First-principles data

Compound & Case & Theory & Remark & Mo Bader charge (ground state) [e] & Bader atomic charge q(Mo) in the core-hole final state, hole charge counted [e] & Peak-to-peak variation of the initial-state molybdenum 3d5/2 shift among like atoms [eV] \\
\hline
bare Mo(110) & surface Mo atom (bonded to 10 Mo, and to Cl of the adsorbate; level with the adsorbate-free surface's top heavy atom; one of 6 alike) beside reacted WOCl4 (split into Cl3OW (on Mo) and Cl (on Mo)), coverage 0.89 per nm² & r2SCAN on r2SCAN+rVV10 geometries & other products may be lower & 0.13 & -0.30 & 0.07 \\